DFT results

* K3TbF6 (P21/c), (10-2) surface: r²SCAN (remark: 4f levels left out) ionization potential 7.06 eV
* Ag2Au3 (P4/m): r2SCAN+rVV10 volume 17.1 Å³/atom
* orthorhombic Zr3N4: r²SCAN density 6.62 g/cm³, cohesive energy 6.91 eV/atom [lab value: Zr3N4 (cubic (c-Zr3N4), I-43d): density = 7.15 g/cm³]
* ThCr2Si2C (P4/mmm, No. 123), (100) face: r²SCAN surface energy 1.83 J/m2
* LaGdO2 (R-3m, No. 166): r²SCAN largest atomic moment 6.86 μB, magnetisation 0.00 T, size of the spin polarisation at Fermi level 0.00 %, lead of parallel spins over the best other order -8 meV per magnetic atom
* Pt3Se4 (R-3m, No. 166), (0001) face: r2SCAN+rVV10 surface energy 0.30 J/m2
* Nb2MoB2 (P4/mbm, No. 127): isotropic Eliashberg theory in r2SCAN superconducting temperature by isotropic Eliashberg theory 0.0 K
* Mg3(BO3)2 (Pnnm, No. 58): a photodiode's simulation (drift-diffusion, with HSE06's gap and AMSET on r2SCAN's bands) (remark: for evenly absorbed light, since the calculation absorbs none) photodiode bandwidth 0.88 GHz, saturation current density 197.3 A/cm²
* Nb9O21(AsO4) (I-4, No. 82): DD-r2SCANH with spin-orbit coupling calculated band gap 4.35 eV
* KHoO2 (R-3m, No. 166): r2SCANh formation energy -3.06 eV/atom
* Ag2MgSiSe3S (Cm, No. 8): DD-r2SCANH with spin-orbit coupling calculated band gap 2.33 eV
* YPdSn (Pnma): r²SCAN volume 22.1 Å³/atom
* LaIrSn (P-62m, No. 189), (10-10) face: r²SCAN surface energy 1.14 J/m2
* Sc5GeTe4 (I4/m, No. 87): r²SCAN volume 24.7 Å³/atom
* Co24Pt5 (I4/m, No. 87), gap: HSE06, wavelength: 193, period: 100, width: 30, height: 150: Meep, on r2SCAN wire-grid extinction ratio at 193 nm 14.1 dB, wire-grid transmittance at 193 nm 26 %
* MoZn7 (Fm-3m, No. 225): r²SCAN product of λ and the phonons' mean square energy 91.3 meV², logarithmic mean energy of the phonons that couple in r2SCAN, with any correction for spin-orbit coupling 14.9 meV